When NaTa3N5 [Cmcm] is calculated with DFT-PBEsol, the modulus of rigidity is 87 GPa and the modulus of elasticity in tension is 231 GPa.
When PdSi15C16 [Cm] is calculated with DFT-r2SCAN, the modulus of rigidity is 166 GPa and the modulus of elasticity in tension is 398 GPa.
We ran r2SCAN+rVV10 on the Cu-Ga compound Cu8Ga [#139] and found that its modulus of rigidity is 54 GPa and its modulus of elasticity in tension is 147 GPa.
When samarium bismuth oxide (Sm3BiO6) [#206] is calculated with DFT-r2SCAN, the modulus of rigidity is 52 GPa and the modulus of elasticity in tension is 139 GPa.
We ran r2SCAN+rVV10 on Ga2Se2S [#44] and found that its modulus of rigidity is 24 GPa and its modulus of elasticity in tension is 60 GPa.
When the Li-Rh-In compound Li4RhIn [#11] is calculated with DFT-r2SCAN, the modulus of rigidity is 16 GPa and the modulus of elasticity in tension is 44 GPa.
When gallium bismuth arsenide (Ga8BiAs7) [#216] is calculated with r2SCAN+rVV10, the modulus of rigidity is 43 GPa and the modulus of elasticity in tension is 108 GPa.
When barium tin niobium oxide (Ba6SnNb4O18) [#166] is calculated with r2SCAN+rVV10, the modulus of rigidity is 71 GPa and the modulus of elasticity in tension is 181 GPa.
When Ba2HfO4 [I4/mmm] is calculated with r2SCAN+rVV10, the modulus of rigidity is 63 GPa and the modulus of elasticity in tension is 162 GPa.
We ran r2SCAN+D4 on mitrofanovite Pt3Te4 [R-3m] and found that its modulus of rigidity is 34 GPa and its modulus of elasticity in tension is 86 GPa.
We ran r2SCAN+rVV10 on the Li-Cd-Sn compound Li2CdSn [#225] and found that its modulus of rigidity is 18 GPa and its modulus of elasticity in tension is 48 GPa.
When Cu2Mo3Se4 [P-1] is calculated with DFT-r2SCAN, the modulus of rigidity is 25 GPa and the modulus of elasticity in tension is 66 GPa.
We ran r2SCAN+rVV10 on In27SbP26 [F-43m] and found that its modulus of rigidity is 33 GPa and its modulus of elasticity in tension is 86 GPa.
We ran DFT-r2SCAN on titanium tantalum carbide (Ti5TaC3) [#12] and found that its modulus of rigidity is 123 GPa and its modulus of elasticity in tension is 308 GPa.
When CaAg6Cd6 [Immm] is calculated with r2SCAN+rVV10, the modulus of rigidity is 26 GPa and the modulus of elasticity in tension is 70 GPa.
When the Nb-Ga-Sn compound Nb5GaSn2 [#140] is calculated with r2SCAN+rVV10, the modulus of rigidity is 88 GPa and the modulus of elasticity in tension is 225 GPa.
We ran DFT-r2SCAN on the Hf-Sn compound Hf5Sn4 [#193] and found that its modulus of rigidity is 70 GPa and its modulus of elasticity in tension is 175 GPa.
We ran r2SCAN+rVV10 on lanthanum lead arsenide (La5Pb2As) [#55] and found that its modulus of rigidity is 27 GPa and its modulus of elasticity in tension is 69 GPa.
When silver bismuth selenide (Ag3BiSe3) [#161] is calculated with r2SCAN+rVV10, the modulus of rigidity is 11 GPa and the modulus of elasticity in tension is 30 GPa.
When titanium silver nitride (Ti4AgN2) [#63] is calculated with DFT-r2SCAN, the modulus of rigidity is 103 GPa and the modulus of elasticity in tension is 261 GPa.
In experiments on ZnS (F-43m), the shear modulus is 33 GPa (cubic, polycrystal, 293 K) and the Young's modulus is 74.5 GPa (Cleartran grade). When cubic ZnS is calculated with DFT-r2SCAN, the modulus of rigidity is 36 GPa and the modulus of elasticity in tension is 93 GPa.
We ran r2SCAN+rVV10 on Ho5AsTe5 [C2/m] and found that its modulus of rigidity is 38 GPa and its modulus of elasticity in tension is 93 GPa.
We ran DFT-r2SCAN on vanadium silver carbide (V15AgC8) [#8] and found that its modulus of rigidity is 116 GPa and its modulus of elasticity in tension is 296 GPa.
We ran DFT-r2SCAN on the Ba-Ag-Al compound Ba2Ag5Al5 [#38] and found that its modulus of rigidity is 34 GPa and its modulus of elasticity in tension is 87 GPa.